hafnium zirconium titanium selenide Hf$_2$ZrTiSe$_8$ in C2/m, 2D sheet, 2 layers | r²SCAN+D3(BJ) | theoretical smallest direct gap: 0.478 eV
GeTe2 in C2/c, (001) surface, 17.2 Å film | DFT-HSE06 | theoretical smallest direct gap: 1.122 eV
cesium vanadium chloride CsVCl$_6$ in F$\bar{4}$3m, (110) surface, 7.1 Å film | BEEF-vdW | theoretical smallest direct gap: 1.077 eV
indium aluminum telluride InAlTe$_3$ in Cc, (010) surface, 12.9 Å film | N12-SX | theoretical smallest direct gap: 1.841 eV